Simulation summary

Ga3B3N4As2 in Amm2 by rev-vdW-DF2 -> DOS within ~0.4 eV of E$_F$ 0.172 states/eV per atom
SrCaTeO5 in Cm by DFT (PBEsol) -> bulk modulus K 92 GPa
Hf$_3$Sn in Pm-3n, no. 223 by r2SCAN meta-GGA -> ρ 12.58 g/cc, average nearest-neighbor distance 2.867 Å, a 5.569 Å, Hf-site bond length averaged over the 14 nearest neighbours 3.236 Å
CdGa2SiO6 in P-6m2 by r2SCAN+D3(BJ) -> heat of formation -1.69 eV per atom
YScGe2O7 in C2 by HSEsol -> effective mass of electrons 0.46 m_e
TiNbCo4 in F-43m by DFT (PBEsol) -> DOS within ~0.4 eV of E$_F$ 1.447 states/eV per atom, DOS spin polarization near E$_F$ -6.01 %, maximum local spin moment 0.258 μB
AlPd$_2$ in C2/m, no. 12 by r2SCAN+SOC -> DOS within ~0.2 eV of E$_F$ 0.265 states/eV per atom
Rh2Co in C2/m by DFT (PBEsol) -> net magnetization 0.74 μB/atom